NbSi2C3 (space group Cm), N substituting for C (next to 2 Nb and 2 Si), 1 in 15 by PET-OMat-S (machine-learned potential) -> energy of substitution -1.65 eV
Co2TaTi (space group P4/mmm) by r²SCAN -> formation enthalpy -0.18 eV atom⁻¹
Al2In2PAs3 (space group Cmm2) by LDA -> calculated E_gap 0.91 eV
Hf3Zr3TiN8 (space group R-3m), neutral Zr-on-Hf antisite, 30-atom cell by GGA-PBEsol -> DOS near E_F (about ±0.4 eV) 0.239 states/eV per atom
Al6Cu3Ni2Pt (space group I4mm), In_{Al} defect (next to 6 Al, 2 Cu, 4 Ni and 2 Pt), 8.33% In by GGA-PBEsol -> DOS near E_F (about ±0.4 eV) 0.252 states/eV per atom
Li3NaFr4Te4 (space group I-42m) by HSE -> enthalpy of mixing ΔH_mix from the P4/nmm end members FrNaTe and FrLiTe 8.645 meV atom⁻¹
Ga4Pt6La (space group P-6m2), Si_{Ga} defect (9-fold site), 1 in 12 by HSE -> energy of substitution -0.40 eV
Mo5W2Nb5 (space group C2/m), Ta_{Nb} defect (next to 6 Mo, 6 Nb and 2 W), 1 in 15 by PET-OMAD-S (machine-learned potential) -> energy of substitution -0.08 eV